Compound	System	Functional	Remark	Result
hydroxylated m-HfO2(-111) slab with 2.3 singly coordinated and 2.3 bridge-bonded OH groups per nm² of surface	surface O atom (bonded to 3 Hf, and to Si of the adsorbate; 1.0 Å below the adsorbate-free surface's top heavy atom) beside reacted SiBr4 (split into Br3Si (on Hf and O) and Br (on Hf)), coverage 0.76 per nm²	r2SCAN on r2SCAN+rVV10 geometries	other products may be lower	net Bader charge of the oxygen atom in the ground state -1.50 e; Bader atomic charge q(O) in the core-hole final state, hole charge counted -0.91 e
pristine (-111) facet of m-ZrO2	surface O atom (bonded to 2 Zr, and to Zr of the adsorbate; 0.1 Å above the adsorbate-free surface's top heavy atom) beside intact adsorbed Zr(NEtMe)4, coverage 0.75 per nm²	r2SCAN on r2SCAN+rVV10 geometries	-	net Bader charge of the oxygen atom in the ground state -1.31 e; Bader atomic charge q(O) in the core-hole final state, hole charge counted -0.81 e
monoclinic gallium(III) oxide	Zr-vacancy pair (Zr_Ga–V_Ga), charge -2, on the Ga site with 4 O at 1.84 to 1.87 Å, atom: O with 2 Ga at 1.96 Å and 1 Zr at 2.05 Å, 2.0 Å from the defect	r2SCAN	-	net Bader charge on O in the ground state -1.31 e; defect-induced change in the Bader charge on oxygen -0.01 e
(101) face of alpha-cristobalite SiO2 carrying 4.9 hydroxyls per square nanometre as single silanols	O atom (in C5H7NiO2; bonded to C and Ni; one of 2 alike) of the adsorbed product of the step O-H* + Ni(acac)2 → O-Ni(acac)* + Hacac, coverage 0.61 per nm²	r2SCAN on r2SCAN+rVV10 geometries	the product may have lower forms	net Bader charge of the oxygen atom in the ground state -1.18 e; Bader atomic charge q(O) in the core-hole final state, hole charge counted -0.72 e; number of electrons gained by the adsorbate on core-hole formation from Bader analysis, which overestimates the charge transfer 0.18; range of initial-state O 1s core-level shifts among like atoms (max − min) 0.19 eV